DFT results

rev-vdW-DF2//r2SCAN+rVV10 gives the reaction SiHCl3(g) → SiCl3* + H* (dissociative adsorption) at two top atoms that surface each other across a trough (bare Si and bare Si) on hydrogen-passivated silicon (110) surface outside the reaction site (1.25 nm² supercell) (remark: r2SCAN+rVV10 missed its lab check on barriers) an activation energy with respect to the adsorbed reactant of 0.11 eV, a saddle-point energy relative to the separated reactants of -0.19 eV, an Ea,rev of 2.14 eV and an overall kinetic barrier (largest cumulative energy climb between any state and a later one) of 0.11 eV.
r2SCAN + a Boltzmann size-effect model predicts that YNi2Ge2 (space group I4/mmm) (single-crystalline, (111) top surface, I ∥ [1-10], specularity parameter p = 0 at all surfaces) (remark: not checked against measurements; its bulk resistivity comes from a calculation that missed its lab check) has an electrical resistivity as a 5 nm thin film at 295 K of 41.1 μΩ·cm, an electrical resistivity as a 10 nm thin film at 295 K of 35.1 μΩ·cm and an electrical resistivity as a 20 nm thin film at 295 K of 31.9 μΩ·cm.
harmonic transition-state theory on rev-vdW-DF2 predicts that the reaction CHC* + O* → C2* + OH* on Mo(110) (remark: this method missed its lab check on barriers) has a log10(kf/s⁻¹) at 200 °C, per site at unit coverages of -3.7, a log10(kf/s⁻¹) at 300 °C, per site at unit coverages of -0.8, a log10(kf/s⁻¹) at 400 °C, per site at unit coverages of 1.3 and a common logarithm of the rate constant of the back reaction in s⁻¹ per site, at 300 °C and unit coverages of 7.7.
PBEsol gives P migration by the interstitial mechanism in rutile GeO2 (space group P42/mnm) (path: the lowest for long-range travel, charge +3) (remark: not checked against measurements) a migration energy of 2.49 eV, a pressure derivative of the migration barrier, dE_m/dP of -0.3 Å³, a strain derivative of the migration barrier for biaxial strain in the (001) plane (tensile positive) of 35 meV/%, a lower limit over orientations of the slope of hopping barrier versus tensile strain, uniaxial loading along [100] of -38 meV/% and a maximum strain derivative of the migration barrier over orientations, uniaxial stress along [100] (tensile strain positive) of 56 meV/%.